Computed values

According to RPBE//r²SCAN+rVV10, the reaction Sn(PMe3)* + 4 F* → Sn vacancy + SnF4(PMe3)(g) at a top Sn atom (originally bonded to 6 F) on SnF4(001) surface (cell area 1.65 nm²) (remark: not checked against measurements; a state may be metastable) has a desorption energy of the etch product of 2.08 eV.
According to PBE0-D3(BJ)/SMD//B3LYP-D4, the reaction HF + SiHF(GeH3)2 → SiF2(GeH3)2 + H2 in aqueous solution (un-ionized molecules at 1 M in pure water, without explicit solvation) (remark: checked against only a few measurements; the continuum hydrates HF too weakly) has a Gibbs energy of reaction at 25 °C of -96.0 kJ/mol.
According to rev-vdW-DF2, the step in which adsorbed CHCHCHC and adsorbed O react to give adsorbed CCHCHC and adsorbed OH on Mo(110) (remark: not checked against measurements) has a reaction energy (each species adsorbed separately) of 0.81 eV.
At the transition-state theory on r²SCAN+rVV10 (no better than guessing on published processes) level, the initial uptake of bis(ethylcyclopentadienyl)ruthenium after the inhibitor 1,2,4-triazole (100 Pa; a full layer wherever it stays) on bare Ru(0001) surface versus a methylated amorphous SiO2 surface used to model SiOCH, with 2.8 Si-CH3 and 1.4 OH per nm² (p_precursor = 10 Pa) (remark: this method missed its lab check on sticking probabilities; first steps on ideal surfaces, not a film's selectivity; one patch of a glass that a learned potential made; the slab may have a lower form; this approach missed its lab check on selectivity; uptake on Ru(0001) is rough; uptake on SiOCH may be too high) shows a log10 of the uptake rate on Ru(0001) over that on SiOCH (250 °C) of 14.2 and a log10 of the uptake rate on Ru(0001) over that on SiOCH (350 °C) of 11.1.
At the r²SCAN+rVV10 level, a surface Ge atom (bonded to 2 Si and Ge, and to Si of the adsorbate; 0.5 Å below the adsorbate-free surface's top heavy atom) beside reacted SiH2I2 (split into H2ISi (on Ge and Si) and I (on Si)) on clean, dimerized Si0.5Ge0.5(100) with p(2x2) dimer buckling (at a coverage of 0.82/nm²) (remark: one random arrangement of the alloy; other products may be lower) shows a shortest bond length Ge-Si of 2.40 Å, a longest bond length Ge-Si of 2.47 Å, a bond length Ge-Ge of 2.46 Å and a bond length Ge-Si (to the adsorbate) of 2.38 Å.
At the r²SCAN with half a core hole level, an O atom (neighbours Ga at 1.83 Å (which has 4 O), Zn at 1.94 Å (4 O), Zn at 1.94 Å (5 O)) in amorphous In-Ga-Zn oxide (In:Ga:Zn = 1:1:2) (defect-free, quenched sample 4, 1 eV broadening, energy scale calibrated to ZnO's measured peak) (remark: not checked against measurements; a learned potential made the glass) shows a peak cross-section of the O K-edge absorption (1st of 2 peaks) of 1.06 Mb and a peak cross-section of the O K-edge absorption (2nd of 2 peaks) of 1.11 Mb.
According to r²SCAN+rVV10, O-deficient, La-doped monoclinic ZrO2 (P21/c), 6.25% of cation sites holding La and 1.56% of O sites empty for charge neutrality (on a (111) polar-phase template at +2% epitaxial strain, in its own energetically favored orientation, one Zr30La2O63 quasirandom configuration) has a mean Born effective charge of La of 4.34 e, a mean Born effective charge of Zr of 5.29 e and a mean Born effective charge of O of -2.66 e.
At the r²SCAN+rVV10 level, EtI adsorbed on bare W(110) (not dissociated, surface concentration 0.88E14 cm-2) (remark: this method missed its lab check; at best metastable, as a reacted form is lower in r2SCAN+rVV10) shows an adsorption energy (negative if bound) of -1.55 eV.
At the r²SCAN level, interstitial copper in t-zirconium(IV) oxide (remark: this charge state isn't settled) shows a distance from the Cu atom to its nearest neighbour, O (charge +3) of 1.94 Å.
At the ωB97X-D3(BJ) level, gaseous SiCl2(NEt2) (name: dichloro(diethylamido)silicon) shows a Si-Cl distance (center to ligand) of 2.063 Å, a Si-N distance of 1.704 Å, a Cl-Si-Cl angle of 109 degrees, a smallest Cl-Si-N angle of 108 degrees and a largest Cl-Si-N angle of 109 degrees.
At the PBE0-D3(BJ)/SMD//B3LYP-D4 level, the aqueous reaction CH3COOH + In(OH)2(AsH2)(H2O) → In(OH)2(OC(O)(CH3))(H2O) + AsH3 (un-ionized molecules at 1 M in pure water, without explicit solvation) (remark: checked against only a few measurements) shows a Gibbs energy of reaction at 25 °C of 24.4 kJ/mol.
According to r²SCAN, an aluminum vacancy in 2H-aluminium nitride (spin magnetic moments of 3 and 2 μB in charge states 0 and -1, respectively) (remark: such energies were too low in their lab check) has a vertical emission energy if radiative (electron capture at charge 0) of 2.93 eV, a vertical photoionization energy (electron release from charge -1) of 3.91 eV, a vertical emission energy if radiative (hole capture at charge -1) of 0.99 eV and a vertical photoionization energy (hole release from charge 0) of 1.98 eV.
According to PBEsol + Boltzmann transport with a constant relaxation time, Ni5Sc9Ge8 (Immm, #71) (r2SCAN-optimized geometry with lattice parameters a < b < c) (remark: the same calculation in r2SCAN missed its lab check on Hall coefficients for a constant mean free path; a component's sign depends on the scattering that is assumed; may not be converged; so anisotropic that a polycrystal's value can lie far from the mean) has an ordinary weak-field Hall coefficient at 295 K (negative if electron-like) (field along a) of 7.16 ×10⁻¹⁰ m³/C, an ordinary weak-field Hall coefficient at 295 K (negative if electron-like) (field along b) of 0.427 ×10⁻¹⁰ m³/C, an ordinary weak-field Hall coefficient at 295 K (negative if electron-like) (field along c) of 0.031 ×10⁻¹⁰ m³/C and an ordinary weak-field Hall coefficient at 295 K (negative if electron-like) (averaged over directions) of 2.54 ×10⁻¹⁰ m³/C.
At the HSE06 on r²SCAN geometries level, an O atom (bonded to 1 In and 2 Ga; 3.30 Å from the defect) at an O vacancy (charge 0; the missing O was bonded to 2 In, 1 Ga and 1 Zn; nearest metals Zn at 1.7 Å, Ga at 1.7 Å, In at 2.6 Å, In at 3.0 Å and In at 3.7 Å) in amorphous mixed oxide of indium, gallium and zinc in the atomic proportions 3:2:1 (remark: such values missed their lab check; a learned potential made the glass) shows a quadrupole coupling C_Q of ¹⁷O of -4.29 MHz.
According to PBE0-D3(BJ) on r²SCAN+rVV10 geometries, one HCl molecule in a-SiOCN containing 11 at.% H (Si40O40N18C10H14 cell) (most stable site in a single supercell, center 2.79 Å from the nearest unperturbed host atom, shortest guest–host distance d(H–O) = 1.88 Å) (remark: not checked against measurements; the glass is a bond-switching model; for the intact gas, which may also react with the glass) has a solution energy (from the free gas, negative if bound) of -0.57 eV.
At the r²SCAN on HSE06 geometries level, B on Si's site next to P on Si's site in α-quartz SiO2 (P3221) (charge -1, spin 1/2, about C1 symmetry, nucleus: O with 1 P at 1.61 Å and 1 Si at 1.62 Å, 1.61 Å from the atom with the most spin, the lower in isotropic coupling's size of 2 such) (remark: this charge is never the stable one; in a test radical the isotropic part was over 25% off the all-electron value) shows an isotropic ¹⁷O hyperfine coupling a of -22.2 MHz and an axial ¹⁷O hyperfine coupling b (A∥ = a + 2b) of -3.14 MHz.
According to r²SCAN, an O vacancy holding two H in amorphous InGaZnO4 of low density (5.53 g/cm³) (Fermi level at the conduction band minimum, against ½O2 and ½H2) (remark: a learned potential made the glass; not checked against measurements) has a standard deviation over sites of the formation energy (charge +2) of 0.37 eV and a standard deviation over sites of the formation energy (charge 0) of 0.46 eV.
According to HSE06 ΔSCF on r²SCAN+rVV10 geometries, a Si atom (in I2Si; bonded to 2 I, and to Si of the surface) of reacted SiI4 (split into I2Si (on Si) and 2 × I (on Si)) on bare Si(100) in the p(2×2) buckled-dimer reconstruction (at a coverage of 0.85/nm²) (remark: not checked against measurements; other products may be lower) has a core-level Si 2p3/2 binding-energy shift (relative to Si bonded to 4 I in gaseous SiI4) of -3.00 eV.
At the transition-state theory on optB88-vdW//r²SCAN+rVV10 level, the reaction BuSH → SBu* + H* (by S-H scission, with the H going to the surface's O; BuSH = butanethiol) on Ru(0001)-(2×2)-O (0.25 ML, hcp sites) (supercell area 1.01 nm², p_gas = 10 Pa) (remark: r2SCAN+rVV10 missed its lab check on sticking probabilities) shows a log10 of the rate constant of the reaction from the adsorbed state in s⁻¹ (250 °C) of 8.7.
At the RPBE//rev-vdW-DF2 level, H atom adsorbed on Ir(111) at a NH precoverage of 7.8 nm⁻² (A = 1.03 nm²) (remark: the same calculation in rev-vdW-DF2 missed its lab check on clean surfaces) shows a formation energy (against H2(g)) of -0.19 eV and a change in adsorption energy from the clean surface (positive if weaker) of 0.18 eV.
According to LDA + Kubo-Greenwood on PBEsol geometries, Os lattice sites left vacant at random in osmium monosilicide (Pm-3m, #221) (Os-site fraction 12%, overall site fraction 6.1/100, no phonons, direction-averaged) (remark: not checked against measurements; spin-orbit coupling, which is left out, would probably raise it) has a residual resistivity of 33.5 μΩ cm and a residual resistivity per defect concentration of 5.5 μΩ cm per % of sites.
At the HSE level, (Sr, Ta) co-doped monoclinic ZrO2 (P21/c) with 3.12% Sr and 6.25% Ta on the cation sites (unstressed, disorder represented by a single Zr29Ta2SrO64 quasirandom cell) shows a mean static permittivity (at fixed strain) of 20.0, a lowest principal static permittivity (at fixed strain) of 16.5, a middle principal static permittivity (at fixed strain) of 20.9 and a highest principal static permittivity (at fixed strain) of 22.7.
At the HSE level, O vacancy near the amorphous SiO2/amorphous InGaZnO4 interface (0.8 Å from interface 1 in a-InGaZnO4, coordinated by 1 Ga, 1 In and 1 Si) (remark: one site in one model; a metastable level; the glass itself may hold the carrier; this method missed its lab check) shows a transition level above valence band of amorphous InGaZnO4 (+1/0) of 2.61 eV, a transition level below conduction band of amorphous InGaZnO4 (+1/0) of 0.01 eV, a transition level above valence band of amorphous SiO2 (+1/0) of 2.99 eV and a transition level below conduction band of amorphous SiO2 (+1/0) of 4.48 eV.
At the HSE06-D3(BJ) on r²SCAN+rVV10 geometries level, a 4-layer stack of InSe in AbbA CaaC AccA CbbC stacking (sites lettered from the bottom, anions in capitals) (remark: not checked against measurements) shows an electrostatic potential step (vacuum above minus below) of 0.0 mV and an out-of-plane 2D polarization (positive upward) of 0.000 pC/m.
According to r²SCAN+rVV10, free-standing 2H-MoS2 monolayer with an adsorbed S atom has a most stable charge with Fermi level in mid gap of 0.00 e.
At the r²SCAN on HSE06 geometries level, a copper-for-titanium substitution in anatase (titanium(IV) oxide) (charge 0, spin 3/2, about C2v symmetry, nucleus: Ti with 6 O at 1.81 to 2.10 Å, 3.15 Å from the atom with the most spin, mean of 2 alike) (remark: not checked against measurements; a lower, rearranged state exists) shows a quadrupole coupling eQVzz/h of ⁴⁷Ti of 17.6 MHz.
According to HSE06//r²SCAN+rVV10, initially bare wurtzite ZnO(10-10), after adsorbing 6.0 H per nm² (1.34 nm² cell) has a shift of the vacuum level from the unmodified surface (against the potential deep in the slab) of 0.03 eV.
At the rev-vdW-DF2 level, CHCHCHCHCH adsorbed on Ni/Si-terminated NiSi(010) (axes b < a < c) (remark: the surface itself rearranges) shows a shortest bond from adsorbate C to surface Si of 1.90 Å, a shortest bond from adsorbate C to surface Ni of 2.06 Å and a longest C-C bond length within the adsorbate of 1.51 Å.
At the optB88-vdW//rev-vdW-DF2 level, the reaction RhH(PF3)4(g) + SiH2Cl2(g) → RhSi(s) + 4 PF3(g) + 1/2 H2(g) + 2 HCl(g) (remark: this method missed its lab check, putting depositions too far uphill) shows an electronic reaction energy of 1.86 eV, a reaction free energy with each gas at 1 bar (200 °C) of -1.53 eV, a reaction free energy with each gas at 1 bar (300 °C) of -2.17 eV and a reaction free energy with each gas at 1 bar (400 °C) of -2.80 eV.
According to RPBE//rev-vdW-DF2, RhCl(CO) on CO/Rh(111) at a precoverage of 6.0 CO/nm² (A = 1.01 nm²) (remark: the same calculation in rev-vdW-DF2 missed its lab check on clean surfaces) has a formation energy (against Rh(s), CH4(g), H2O(g), HCl(g) and H2(g)) of 1.75 eV and a change in adsorption energy from the clean surface (positive if weaker) of 0.62 eV.
According to harmonic transition-state theory on rev-vdW-DF2, the reaction CoCl2* + SiI3* → CoCl* + SiClI3* on Co/Si-terminated CoSi(100) (remark: this method missed its lab check on barriers; an adsorbate has partly split; only an estimate, as no saddle converged; further bonds break past the saddle) has a log10 of the backward rate constant in s⁻¹ (300 °C, per site at unit coverages) of 12.4.
According to harmonic transition-state theory on RPBE//rev-vdW-DF2, CH2OH* dissociation into CHOH* + H* on ScSi(010) (Sc/Si termination, c < a < b setting) has a log10 of the forward rate constant in s⁻¹ (200 °C) of -5.8, a log10 of the forward rate constant in s⁻¹ (300 °C) of -2.6, a log10 of the forward rate constant in s⁻¹ (400 °C) of -0.3 and a log10 of the backward rate constant in s⁻¹ (300 °C, per site at unit coverages) of 4.0.